First-principles data

[MACE-MPA-0 (machine-learned potential)] (11-20)-oriented wurtzite InN surface (space group P6_3mc), 3.5 Å film: surface energy = 1.01 J/m2
[r2SCAN+rVV10] (110)-oriented zinc-blende GaP surface, 11.7 Å film: surface energy = 1.06 J/m2; vs expt.: surface energy 1.9 J/m² (zinc-blende, (110) face)
[r2SCAN+rVV10] geikielite (MgTiO3), (0001)-oriented surface, 4.6 Å film: surface energy = 1.42 J/m2
[PET-OMat-S (machine-learned potential)] (100)-oriented YNi2B2C surface (space group I4/mmm), 7.1 Å film: surface energy = 2.05 J/m2
[PET-MAD-S 1.6 (machine-learned potential)] (11-20)-oriented Li3LaPSb surface (space group P3m1), 8.9 Å film: surface energy = 0.75 J/m2
[GGA-PBEsol] (11-20)-oriented WC-type TaC surface (space group P-6m2), 7.6 Å film: surface energy = 2.84 J/m2; vs expt.: TaC (phase not stated): mean surface energy 1.29 J/m² (1373 K)
[GGA-PBEsol] V2MnCo (space group P4/mmm), (110) surface, 6.1 Å film: surface energy = 2.79 J/m2
[GGA-PBE] (100)-oriented Si5C surface (space group Imm2), 7.1 Å film (remark: doubtful: it includes the strain energy of another functional's geometry): surface energy = 1.29 J/m2
[PET-OMAD-S (machine-learned potential)] Pt3Hg (space group Pm-3m), (111) surface, 4.6 Å film: surface energy = 1.19 J/m2
[GGA-PBE] IrO2 (space group Pa-3), (110) surface, 5.2 Å film (remark: doubtful: it includes the strain energy of another functional's geometry): surface energy = 1.98 J/m2
[PET-OMat-S (machine-learned potential)] (311)-oriented bcc V surface, 5.9 Å film: surface energy = 2.63 J/m2; vs expt.: V (bcc, Im-3m): mean surface energy 2.5 J/m²
[r²SCAN] (111)-oriented Fe surface (space group Fm-3m), 21.6 Å film (remark: doubtful): surface energy = 3.06 J/m2; vs expt.: Fe (Im-3m): mean surface energy 2.1 J/m² (generally measured just below the melting point)